Simulation summary

Calculations on Ta₄MnS₈ (#194) with DFT (PBEsol) (remark: not the ground state) yield a N(E) within ~0.4 eV of EF of 0.383 states/eV per atom, a spin polarization around the Fermi energy of 25.30 % and a largest on-site spin moment of 3.200 μB. As measured, Mn0.25TaS2 (alloy) has an ordered moment of 4.2 μB (for Mn, 4.2 K).

With r2SCAN+D3(BJ), we obtain for W₃NbS₇Se (#156) (biaxial ε∥ = -1%, (0001) plane) a N(E) within ~0.4 eV of EF of 0.185 states/eV per atom, a strain-induced change in total energy of 3.531 meV atom⁻¹ and an avg. in-plane stress (+ = tension) of -2.967 GPa.

Calculations on HfMo₂N₃ (#12) (+0.8% strain applied along the [010] axis) with DFT (PBEsol) yield a N(E) within ~0.4 eV of EF of 0.358 states/eV per atom.

Calculations on Zr₂Mo₂C₃Si (#186) with DFT (PBEsol) yield a N(E) within ~0.4 eV of EF of 0.371 states/eV per atom.

Calculations on RuCoPd₂Si₈ (#10) (at a pressure of 2.5 GPa) with revTPSS yield a N(E) within ~0.4 eV of EF of 0.281 states/eV per atom.

With DFT (PBE), we obtain for Ti₃C₂Sn MAX phase a N(E) within ~0.4 eV of EF of 0.333 states/eV per atom.

With revPBE, we obtain for SrHf₂W₂S₆ (#123) a N(E) within ~0.4 eV of EF of 0.289 states/eV per atom.

With LAK, we obtain for MoVSn₂Se₈ (#6) a N(E) within ~0.4 eV of EF of 0.330 states/eV per atom.

Calculations on WN (#186) (+1% strain applied along the [0001] axis) with DFT (PBEsol) yield a N(E) within ~0.4 eV of EF of 0.402 states/eV per atom, a strain-induced change in total energy of 1.700 meV atom⁻¹ and a longitudinal stress in uniaxial tension (+) or compression (−) of 5.882 GPa.

Calculations on ordered Si₃.₅Ge₁.₅C₂ (#44) (biaxial ε∥ = -1.5%, (001) plane) with DFT (PBE) yield a N(E) within ~0.4 eV of EF of 0.152 states/eV per atom.

Calculations on HfV₄C₃ (#194) (at a pressure of 5 GPa) with DFT-LDA yield a N(E) within ~0.4 eV of EF of 0.692 states/eV per atom.

Calculations on Hf₃Ti₂Si₃ (#193) with r2SCAN+rVV10 yield a N(E) within ~0.4 eV of EF of 0.502 states/eV per atom.

With MS2, we obtain for Ta₃Nb₄C₇ (#12) a N(E) within ~0.4 eV of EF of 0.320 states/eV per atom.

With revPBE, we obtain for Hf₂WTiO₈ (#6) a N(E) within ~0.4 eV of EF of 0.337 states/eV per atom, a spin polarization around the Fermi energy of 39.65 % and a largest on-site spin moment of 0.434 μB.

With vdW-DF-C09, we obtain for RbVFeO₆ (#74) (remark: doubtful) a N(E) within ~0.4 eV of EF of 0.473 states/eV per atom and a spin polarization around the Fermi energy of 37.35 %.

With vdW-DF-C09, we obtain for TaNbW₂S₈ (#187) a N(E) within ~0.4 eV of EF of 0.343 states/eV per atom.